First-principles data

SnBiSbTe₄ [R3m, no. 160] by r²SCAN+rVV10 => density 6.845 g/cm³, mean distance to the nearest neighbour 3.079 Å, lattice constant a 4.376 Å, lattice constant c 42.12 Å, mean distance from the Bi site to its 6 nearest neighbours 3.159 Å
Sn₂Hf₂SeS [P4mm, no. 99] by r2SCAN => density 9.281 g/cm³, mean distance to the nearest neighbour 2.746 Å, lattice constant a 3.922 Å, lattice constant c 8.205 Å, mean distance from the Sn site to its 8 nearest neighbours 2.910 Å
CoCuAu8 [Cmmm] by r2SCAN (remark: not the ground state) => density 17.15 g/cm³, mean distance to the nearest neighbour 2.751 Å, lattice constant a 3.980 Å, lattice constant b 20.12 Å, lattice constant c 4.106 Å, mean distance from the Au site to its 12 nearest neighbours 2.882 Å
Al5As2Sb3 [R-3m] by PBEsol => density 5.146 g/cm³, mean distance to the nearest neighbour 2.709 Å, lattice constant a 3.817 Å, lattice constant c 49.87 Å, mean distance from the Al site to its 6 nearest neighbours 2.764 Å
VHfMoC3 [P-3m1] by r2SCAN => density 9.515 g/cm³, mean distance to the nearest neighbour 2.165 Å, lattice constant a 3.100 Å, lattice constant c 15.16 Å, mean distance from the Mo site to its 6 nearest neighbours 2.188 Å
Au₇V [Fm3̄m, no. 225] by r2SCAN => density 17.09 g/cm³, mean distance to the nearest neighbour 2.906 Å, lattice constant a 8.220 Å, mean distance from the Au site to its 12 nearest neighbours 2.906 Å
MoTi₂Si₂ [C2/m, no. 12] by r2SCAN => density 5.593 g/cm³, mean distance to the nearest neighbour 2.521 Å, lattice constant a 12.34 Å, lattice constant b 4.423 Å, lattice constant c 2.740 Å, β of the conventional cell 100.3 °
HgCu₂O₃ [R3̄m, no. 166] by r2SCAN => density 9.039 g/cm³, mean distance to the nearest neighbour 2.050 Å, lattice constant a 3.077 Å, lattice constant c 25.26 Å, mean distance from the Cu site to its 6 nearest neighbours 2.081 Å
Mg2Ge2P3Sb [C2] by r2SCAN => density 3.524 g/cm³, mean distance to the nearest neighbour 2.421 Å, lattice constant a 12.35 Å, lattice constant b 5.876 Å, lattice constant c 5.985 Å, β of the conventional cell 117.5 °
Ca₂GeO₄ [Pbam, no. 55] by r2SCAN => density 4.362 g/cm³, mean distance to the nearest neighbour 2.026 Å, lattice constant a 5.674 Å, lattice constant b 9.313 Å, lattice constant c 3.123 Å, mean distance from the Ge site to its 6 nearest neighbours 1.967 Å; vs experimental value: Ca2GeO4 (α): density = 3.62 g/cm³
RhAgCaH₆ [F4̄3m, no. 216], +0.75% [001] uniaxial strain by r2SCAN => density 4.935 g/cm³, mean distance to the nearest neighbour 1.835 Å, shortest distance from Rh to its first shell of neighbours 1.652 Å, longest distance from Rh to its first shell of neighbours 1.653 Å, mean transverse strain -0.221 %
Mo8CuAg [P-1] by r2SCAN => density 10.06 g/cm³, mean distance to the nearest neighbour 2.653 Å, lattice constant a 5.174 Å, lattice constant b 5.177 Å, lattice constant c 6.395 Å, mean distance from Ag to its 14 nearest neighbours 2.924 Å